formula & method & remark & log10 of the doping limit per cm³ \\
\hline
GaP:Zn ([Zn] = 10^18.95 cm⁻³, growth temperature 1000 °C, anion share 0.45) & our DFT code (r2SCAN) & in holes, at the solubility limit & 20.30 \\
10^15.4 cm⁻³ B-doped Si–5 at.% Ge grown at a temperature of 700 °C & VASP (PBEsol with hybrid band edges) & in holes, at the solubility limit & 18.76 \\
crystal of GaP with beryllium doping of 10^19.3 per cm³, thermally annealed at 475 °C following 1000 °C growth at anion share 0.5 under hydrogen at 10^−1 bar & VASP (PBEsol) & in holes, at the solubility limit & 20.43 \\
GaAs:Zn ([Zn] = 10^17.65 cm⁻³, growth temperature 800 °C, anion share 0.7) & our DFT code (r2SCAN) & in holes, at the solubility limit & 20.67 \\
MoSe$_2$:Nb ([Nb] = 10^20.7 cm⁻³, growth temperature 1100 °C, anion share 0.6) & VASP (PBEsol with hybrid band edges) & in holes, at the solubility limit & 20.77 \\
10^19.55 cm⁻³ B-doped Si–10 at.% Ge grown at a temperature of 900 °C & VASP (PBEsol with hybrid band edges) & in holes, at the solubility limit & 19.35 \\
InSe:Cd ([Cd] = 10^17.55 cm⁻³, growth temperature 650 °C, anion share 1) & our DFT code (r2SCAN) & in holes, at the solubility limit & 17.44 \\
GaSb:Cd ([Cd] = 10^18.93 cm⁻³, growth temperature 520 °C, anion share 0.5) & HSE (33% exact exchange) defect energies in mass action & in holes, at the solubility limit & 19.76 \\
Na-doped (10^17 cm⁻³) SnSe alloyed with 35% SnS and grown at 480 °C with an anion share of 1 & VASP (PBEsol with hybrid band edges) & in holes, at the solubility limit & 20.07 \\
MoS2, doped with 10^19 cm⁻³ Nb, grown at 1100 °C with anion share 0.6 & our DFT code (r2SCAN) & in holes, at the solubility limit & 20.75 \\
WSe$_2$:Nb ([Nb] = 10^19 cm⁻³, growth temperature 740 °C, anion share 0.7) & VASP (PBEsol with hybrid band edges) & in holes, at the solubility limit & 20.51 \\
SnO, doped with 10^19.05 cm⁻³ Na, grown at 545 °C with anion share 1 & our DFT code (r2SCAN) & in holes, at the solubility limit & 19.89 \\
crystal of GaAs with beryllium doping of 10^17.23 per cm³, thermally annealed at 550 °C following 650 °C growth at anion share 0.57 under hydrogen at 10^−1 bar & VASP (PBEsol) & in holes, at the solubility limit & 20.61 \\
GaSb:Be ([Be] = 10^20.53 cm⁻³, growth temperature 700 °C, anion share 0.5) & our DFT code (r2SCAN) & in holes, at the solubility limit & 20.39 \\
GaSe:Cd ([Cd] = 10^17.1 cm⁻³, growth temperature 800 °C, anion share 1) & our DFT code (r2SCAN) & in holes, at the solubility limit & 17.24 \\
zinc-doped CuInSe$_2$ with a dopant concentration of 10^17.2 cm⁻³, grown at 600 °C with anion and copper shares of 1 and 1 respectively & VASP (PBEsol with hybrid band edges) & in holes, at the solubility limit & 5.167 \\
4H-SiC, doped with 10^16.7 cm⁻³ Sc, grown at 1550 °C with anion share 1 and 10^−1 bar of hydrogen & VASP (PBEsol) & hydrogen from H2 or its compound with the anion, whichever gives it the lower chemical potential; in holes, at the solubility limit & 14.85 \\
SnSe:Na ([Na] = 10^18.92 cm⁻³, growth temperature 340 °C, anion share 1) & VASP (PBEsol with hybrid band edges) & in holes, at the solubility limit & 19.58 \\
BP–BAs alloy (40% BAs) doped with Be to 10^18.92 cm⁻³, grown at 900 °C, anion share 0 and a hydrogen partial pressure of 10^−3 bar, with a post-growth anneal at 575 °C & VASP (PBEsol with hybrid band edges) & in holes, at the solubility limit & 18.50 \\
P-doped (10^17 cm⁻³) CdTe alloyed with 50% ZnTe and grown at 800 °C with an anion share of 0 & our DFT code (r2SCAN) & in holes, at the solubility limit & 19.89 \\
BAs:Be ([Be] = 10^19.7 cm⁻³, growth temperature 850 °C, anion share 0.6) & our DFT code (r2SCAN) & in holes, at the solubility limit & 19.41 \\
GaAs–AlAs alloy (35% AlAs) doped with Zn to 10^16.4 cm⁻³, grown at 675 °C, anion share 1 and a hydrogen partial pressure of 10^−1 bar, with a post-growth anneal at 400 °C & our DFT code (r2SCAN) & in holes, at the solubility limit & 19.70 \\
SnS, doped with 10^16.4 cm⁻³ Na, grown at 700 °C with anion share 1 & VASP (PBEsol with hybrid band edges) & in holes, at the solubility limit & 20.55 \\
Ge grown at 750 °C and doped with Ga to 10^17.9 cm⁻³ & our DFT code (r2SCAN) & in holes, at the solubility limit & 20.85 \\